Computed values

Calculations on Ru at the Σ19 (331) symmetric tilt boundary about the [1-10] axis in fcc Cu (lowest-energy site, one solute atom per 1.11 nm²) with r²SCAN yield a shortest Ru–Cu interatomic distance involving the solute of 2.55 Å, a QTAIM charge of the Ru solute of -0.23 e, an on-site moment of the Ru solute by Hirshfeld population analysis of 0.00 Bohr magnetons and a V<sub>Voronoi</sub> of the Ru solute of 12.4 Å3.